GGA-PBE gives Pb2HfZrS6 (Pmc21) (remark: doubtful: it includes the strain energy of another functional's geometry) an energy of mixing from PbZrS3 and PbHfS3 in the Pnma structure of 0.428 meV/atom.
r²SCAN gives monoclinic Pb$_{4}$HfZr$_{3}$S$_{12}$ (Pm, No. 6) (remark: doubtful: it includes the strain energy of another functional's geometry) an energy of mixing from PbZrS3 and PbHfS3 in the Pnma structure of 0.282 meV/atom.